Simulation summary

DFT-PBE predicts that PbI2 (P21/c) has a density ρ of 5.74 g/cc, a ΔE vs. competing phases of 49 meV per atom and an E_coh per atom of 2.48 eV/atom. Experimentally, PbI2 (C6 type, P-3m1) has a density of 6.06 g/cm³. Experimentally, PbI2 (P-3m1) has a cohesive energy of 2.02 eV per atom (heats of formation). DFT (r2SCAN) predicts that AgP4Br (P21) has a density ρ of 3.75 g/cc and an E_coh per atom of 3.11 eV/atom. DFT (r2SCAN) gives Y4Bi2O9 (C2/m) a density ρ of 6.97 g/cc and an E_coh per atom of 6.07 eV/atom. DFT-PBE gives LiCaAlF6 (P-31c) a density ρ of 2.87 g/cc, a ΔE vs. competing phases of -19 meV per atom and an E_coh per atom of 5.11 eV/atom. Experimentally, it has a density of 2.99 g/cm³ (trigonal, 300 K). rev-vdW-DF2 gives AcCl2F (P63/mmc) a density ρ of 5.23 g/cc and a ΔE vs. competing phases of 37 meV per atom. r2SCAN+rVV10 gives Cs2PdSe4 (I-42d) a density ρ of 4.92 g/cc, a ΔE vs. competing phases of 173 meV per atom and an E_coh per atom of 3.09 eV/atom. DFT-PBE gives K3VS4 (Cmc21) a density ρ of 2.11 g/cc, a ΔE vs. competing phases of 31 meV per atom and an E_coh per atom of 3.70 eV/atom. r2SCAN+rVV10 predicts that Na2IrO4 (Pbam) has a density ρ of 6.05 g/cc, a ΔE vs. competing phases of -7 meV per atom, an E_coh per atom of 4.34 eV/atom and a density of states at the Fermi level of 0.56 per eV per atom. r2SCAN+D4 predicts that PSF3 (Pnma) has a density ρ of 2.14 g/cc and a ΔE vs. competing phases of -34 meV per atom. DFT (r2SCAN) gives ScMg3 (Fm-3m) a density ρ of 2.19 g/cc, a ΔE vs. competing phases of -8 meV per atom, an E_coh per atom of 2.32 eV/atom and a density of states at the Fermi level of 0.52 per eV per atom. optB86b-vdW gives BaPdS2 (Cmcm) a density ρ of 5.09 g/cc and a ΔE vs. competing phases of 8 meV per atom. r2SCAN+rVV10 gives Han purple (BaCuSi2O6) (I4/mmm) a density ρ of 4.29 g/cc, a ΔE vs. competing phases of 6 meV per atom and an E_coh per atom of 6.04 eV/atom. r2SCAN+rVV10 predicts that NaAgS (Fddd) has a density ρ of 3.98 g/cc, a ΔE vs. competing phases of 11 meV per atom and an E_coh per atom of 3.18 eV/atom. DFT (r2SCAN) gives ScUO4 (R-3m) a density ρ of 8.10 g/cc, a ΔE vs. competing phases of 44 meV per atom and an E_coh per atom of 7.10 eV/atom. r2SCAN+U gives RbMnCl4 (R-3) a density ρ of 2.77 g/cc and a ΔE vs. competing phases of 32 meV per atom. r2SCAN+rVV10 gives KCuBr4 (P21/c) a density ρ of 3.99 g/cc, a ΔE vs. competing phases of 53 meV per atom and an E_coh per atom of 2.66 eV/atom.